Simulation summary

r²SCAN run on amorphous mixed oxide of indium, gallium and zinc in the atomic proportions 1:4:1, O atom (bonded to 2 In and 1 Zn; to 2 In, 1 Ga and 1 Zn without the defect; 3.93 Å from the defect) at an O vacancy holding one H (charge -1; as H on metal; the missing O was bonded to 3 Ga; nearest metals Ga at 1.8 Å, Ga at 2.0 Å, Ga at 2.3 Å, In at 2.8 Å and Ga at 2.9 Å) (remark: such values missed their lab check; a learned potential made the glass; metals trap two of the electrons, and in HSE06 such forms are almost never as stable as charge +1; includes a lasting rearrangement of the glass) finished: nuclear quadrupole coupling constant C_Q of ¹⁷O = 4.97 MHz, asymmetry ηQ of the quadrupole coupling tensor = 0.24
PBEsol at r2SCAN's lattice run on α-aluminum oxide (No. 167), carbon–hydrogen defect pair (C_Al–H_i), charge +2, C1 symmetry, local vibrational mode: the highest of 6, mainly a stretch of O-H (remark: may depend on the cell's size and k-points; rough, as the stretch pulls hard on its neighbours) finished: harmonic frequency = 2534 cm-1
ωB97M-V//r2SCAN+rVV10 run on BMe3 adsorbed on hydroxylated monoclinic HfO2(-111), with 2.3 terminal OH and 2.3 bridging OH per nm², adsorbed as the whole molecule, 0.76 per square nanometre (remark: not checked against measurements) finished: adsorption energy, defined as E(adsorbate/surface) − E(surface) − E(free adsorbate) = -1.00 eV
r2SCAN+rVV10 run on near-interface oxygen vacancy in a-HfO2/a-In3GaZn2O8, 2.9 Å into the amorphous In3GaZn2O8 from interface 1, total charge 0, reaction: the O vacancy + H2 → 2 H on its cations (remark: one path at one site in one model; not checked against measurements) finished: activation energy of the reverse reaction = 1.14 eV
PBEsol run on tungsten (W), copper–vacancy pair moving on the tungsten sublattice, path: the lowest for long-range travel (remark: this method missed its lab check) finished: ΔVm (> 0 if the migration barrier rises under compression) = 0.0 Å3, strain derivative of the migration barrier for biaxial strain in the (110) plane (tensile positive), minimum over orientations = -57 meV/%, rate of change of the diffusion barrier with equibiaxial tensile strain in the (110) plane, highest value over orientations = 47 meV/%, lowest (signed) strain coefficient of the migration energy among orientations, under uniaxial tension along [100] = -11 meV/%, maximum strain derivative of the migration barrier over orientations, uniaxial stress along [100] (tensile strain positive) = 5 meV/%
ωB97M(2) with measured sublimation enthalpies and rev-vdW-DF2's formation energy of the solid run on reaction WCl6(g) + 5 SiH3CH3(g) → WSi2(s) + 3 SiCl2(g) + 15/2 H2(g) + 5 CH3(g) (remark: the same calculation in ωB97M-V missed its lab check) finished: ΔH(298 K) of reaction = 9.55 eV
r2SCAN+rVV10 run on antipolar orthorhombic Pbca ZrO2 with a magnesium cation fraction of 3.12% and a compensating oxygen-vacancy concentration of 1.56% of O sites, 0 GPa, Zr31MgO63 quasirandom supercell, single configuration (remark: not checked against measurements) finished: smallest pseudocubic lattice constant = 5.031 Å, middle pseudocubic lattice parameter = 5.095 Å, longest edge of the pseudocubic cell = 5.251 Å
r²SCAN run on Ti at Hf's lattice site in an m-HfO2(001) stack between TiN(111) electrodes, at interface 1, 2.8 Å from the electrode's outer plane, bonded to 6 O, 6.3×10¹³ per cm² (remark: one site in one model; only its sign was checked against measurements) finished: change in electron barrier height, ΔΦB,n (positive = higher EWF) = 0.13 eV
harmonic transition-state theory on r2SCAN+rVV10//rev-vdW-DF2 run on splitting of an adsorbed H2 molecule into 2 H adatoms on Ru(0001) (remark: the same calculation in rev-vdW-DF2 missed its lab check on barriers; it probably has a faster way to split) finished: log10 of the reverse reaction rate per site in s⁻¹ at unit coverages and 300 °C = 7.0, reactive sticking coefficient at 300 °C (log10) = 0.0
RPBE run on diffusion of the Si self-interstitial along the Σ11 (113)[1-10] symmetric tilt grain boundary in fluorite NiSi2 (remark: not checked against measurements) finished: activation energy for migration along [1-10] = 1.07 eV, activation energy for migration along [33-2] = 1.53 eV
PBE0-D3(BJ) run on the gas-phase reaction Ge(SiH3)Cl3 → GeCl3 + SiH3 finished: BDE at 298 K = 285.3 kJ mol⁻¹, entropy of reaction at 298 K and 1 bar = 164 J/(mol K)
ωB97M-V//ωB97X-D3(BJ) run on electron-impact ion-pair formation from gas-phase SiOClBr giving SiOBr⁺ and Cl⁻ (remark: not checked against measurements) finished: 0 K thermochemical threshold energy = 9.74 eV